First-principles data

O4SnZn2 in R-3; HSE06; computed smallest direct band-gap energy E_g,dir: 2.87 eV; ρ: 5.69 g/cm3; vs experimental value: O4SnZn2 (spinel, Fd-3m): density 6.393 g/cm³ (X-ray density)
Ca3LaHf4O12 in Pm; r2SCAN; volume per atom: 13.0 Å3/atom